PBE+D3(BJ) run on ordered InP0.25As0.25Sb0.5 [Cm], +1% biaxial strain in the (001) plane (remark: doubtful) finished: density of electronic states g(E) within roughly 0.2 eV on either side of the Fermi level = 0.035 states/eV per atom
PBEsol run on TiTa2NbC4 [Cm], +1.5% biaxial strain in the (010) plane finished: density of electronic states g(E) within roughly 0.2 eV on either side of the Fermi level = 0.320 states/eV per atom, E(ε) − E(0) = 9.550 meV per atom, mean in-plane stress σ_∥ (positive = tensile) = 9.682 GPa
PBE run on NiAl2 [P-3m1] finished: density of electronic states g(E) within roughly 0.2 eV on either side of the Fermi level = 0.419 states/eV per atom, average v_F = 5.755 10⁵ m/s
LDA run on BeAl [P-6m2], at 2 GPa finished: density of electronic states g(E) within roughly 0.2 eV on either side of the Fermi level = 0.392 states/eV per atom, average v_F = 11.32 10⁵ m/s
PBE run on Ti4C3N [R-3m], -3% biaxial strain in the (0001) plane finished: density of electronic states g(E) within roughly 0.2 eV on either side of the Fermi level = 0.236 states/eV per atom, E(ε) − E(0) = 34.72 meV per atom, mean in-plane stress σ_∥ (positive = tensile) = -19.09 GPa
r2SCAN run on TaWSe4, isolated sheet, +4.8% uniaxial strain along a shortest lattice vector, other dimensions held finished: density of electronic states g(E) within roughly 0.2 eV on either side of the Fermi level = 0.419 states/eV per atom
PBEsol run on Ti2CoCu [P4/mmm], +2.25% shear strain between [100] and [001] finished: density of electronic states g(E) within roughly 0.2 eV on either side of the Fermi level = 1.268 states/eV per atom, spin polarisation near the Fermi level = 0.09 %, E(ε) − E(0) = 0.880 meV per atom, τ = 0.954 GPa
rVV10 run on WSiC2 [P3m1], +3% shear strain between [11-20] and [1-100] finished: density of electronic states g(E) within roughly 0.2 eV on either side of the Fermi level = 0.392 states/eV per atom
PBE run on C49 TiSi2 [Cmcm], -1% uniaxial strain along [010] finished: density of electronic states g(E) within roughly 0.2 eV on either side of the Fermi level = 0.271 states/eV per atom, E(ε) − E(0) = 0.895 meV per atom, tension-positive uniaxial stress = -1.746 GPa
PBE run on ordered Ta0.5Nb0.5N [P3m1] finished: density of electronic states g(E) within roughly 0.2 eV on either side of the Fermi level = 0.249 states/eV per atom
PBEsol run on Mn3Sn [P63/mmc] (remark: doubtful) finished: density of electronic states g(E) within roughly 0.2 eV on either side of the Fermi level = 0.960 states/eV per atom, spin polarisation near the Fermi level = 19.04 %
SCAN run on Ruddlesden-Popper Sr2MoO4, +4.5% shear strain between [001] and [100] finished: density of electronic states g(E) within roughly 0.2 eV on either side of the Fermi level = 0.330 states/eV per atom